First-principles data

[BEEF-vdW] Cu2SiSeTe2 in Cmc21, (010) surface, 10.5 Å film: E_vac − E_VBM = 4.96 eV
[GGA-PBEsol] Zr2Ni4ZnAl in P-3m1, (10-10) surface, 14.1 Å thick film: calculated electronic band gap = 0.00 eV
[r2SCAN meta-GGA] ZrPt4Hg3Au in Fmm2: density = 17.06 g/cm3, ⟨d_NN⟩ = 2.774 Å, unit-cell edge length a = 4.431 Å, unit cell dimension b = 12.86 Å, unit cell dimension c = 11.41 Å, average distance between Au and its 12 nearest neighbours = 2.946 Å
[r2SCAN meta-GGA] Mg2Zn4S5Te in P3, aluminum on the magnesium site (4-fold site), on 1 of 6 sublattice sites: unit-cell edge length a = 6.884 Å, unit cell dimension c = 6.421 Å, ⟨d⟩ from the doped site to its 4 NNs = 2.307 Å, ΔV_atom/V_atom = 0.008 %
[rSCAN] In2SeS, sheet (remark: doubtful: it includes the strain energy of another functional's geometry): E_form = -0.69 eV atom⁻¹
[DFT-LDA] kesterite Cu2ZnGeS4 in I-4, Rh substituting for Ge, 1 in 4: net spin magnetic moment per cell = 0.997 μB, largest on-site spin moment = 0.479 μB
[GGA-PBEsol] Co4NiCu in R3, neutral carbon interstitial, supercell size: 24 atoms: DOS within ~0.4 eV of E_F = 1.047 states/eV per atom, degree of spin polarisation around E_F = -61.23 %, largest on-site spin moment = 1.687 μB
[GGA-PBEsol] LaScPt2Zn in I-4m2, (100) surface, 8.1 Å thick film: DOS within ~0.2 eV of E_F = 0.763 states/eV per atom
[r2SCAN meta-GGA] Sn2HgBi2 in P-1, (001) surface, 17.2 Å film: DOS within ~0.2 eV of E_F = 0.472 states/eV per atom
[HSEsol] Y4Rh3Au in P4/mmm: DOS within ~0.4 eV of E_F = 0.438 states/eV per atom
[DD-RSH-CAM] CsAuC2 in P4/mmm, B substituting for C, 1 in 32: net spin magnetic moment per cell = 1 μB, largest on-site spin moment = 0.281 μB
[HSE06 hybrid DFT] Ti2NbPd in P4/mmm, (110) surface, 11.2 Å thick film: vacuum work function = 4.21 eV
[MACE-MPA-0 (machine-learned potential)] Nb2WMo6 in C2/m, (100) surface, 18.2 Å film: γ_surf = 3.16 J/m^2
[PET-OMat-S+D3(BJ) (machine-learned potential)] Al3Ga3N5P in P1: aggregate compressional wave velocity V_P = 7.933 km s⁻¹, v_t (polycrystal) = 4.557 km s⁻¹, elastic-constant Debye temperature T_D = 654.2 K
[EV93] Ga2AlPSb2 in P1, tin on the antimony site (site 4 of 4), on 1 of 12 sublattice sites: calculated widest band gap in the vicinity of the Fermi level = 0.544 eV, calculated gap between the highest occupied and lowest unoccupied levels = 0.000 eV
[GGA-PBEsol] Ti5NbCo6 in C2/m (remark: doubtful: it relaxed to a cell whose proportions differ from the given one's by over 8%): DOS within ~0.4 eV of E_F = 0.922 states/eV per atom
[HSE06 hybrid DFT] MgPd3Cu2 in P-3m1, (10-10) surface, 11.1 Å film: calculated electronic band gap = 0.00 eV
[GGA-PBEsol] Ru2IrO6, (0001) film, about 8 Å thick ({111} on the underlying cubic axes): DOS within ~0.2 eV of E_F = 0.386 states/eV per atom
[r2SCAN meta-GGA] MgZrPdZn in F-43m, neutral zirconium antisite on the magnesium site, supercell size: 32 atoms: average outward displacement of the defect's nearest neighbors = -0.031 Å, maximum host-atom displacement Δr_max = 0.111 Å
[HSE06 hybrid DFT] CrB-type MnB, (001) surface, 17.6 Å thick film (remark: doubtful: it includes the strain energy of another functional's geometry): γ_surf = 2.50 J/m^2
[GGA-PBEsol] MgYPdAu in F-43m (remark: without LO-TO splitting): maximum zone-center phonon frequency (no LO-TO splitting) = 226 cm^-1
[r2SCAN meta-GGA] SrAs2Se2S2 in P1: Hill shear modulus = 8.79 GPa, Young's modulus (Voigt–Reuss–Hill average) = 23.14 GPa, mixing energy relative to SrAs2S4 and SrAs2Se4 in the P1 structure = -3.455 meV atom⁻¹, ν_VRH = 0.316, aggregate compressional wave velocity V_P = 2.908 km s⁻¹, v_t (polycrystal) = 1.510 km s⁻¹
[vdW-DF2] Ir3Co in P-6m2, Ru substituting for Co, 1 in 9 (remark: doubtful: it includes the strain energy of another functional's geometry): substitution energy = 0.09 eV
[SG4] BaSn2Te3 in P-1, (010) surface, 20.9 Å thick film (remark: doubtful: it includes the strain energy of another functional's geometry): γ_surf = 0.31 J/m^2